Computed values

crystal; space group; theory; theoretical absorption threshold measured from the band-gap energy [eV]; E_onset (direct absorption, α = 10/μm) [eV]; direct absorption coefficient at 589 nm [per μm]; theoretical maximum power conversion efficiency of a 0.5 μm thick solar cell from direct absorption [%]
K3NpTi2Se6; C2/m; r²SCAN+rVV10 shifted to the HSE06 gap; 0.30; 1.46; 23; 23.9
RhSF; P3m1; r²SCAN+rVV10 shifted to the HSE06 gap; 1.00; 3.19; 0.00; 2.5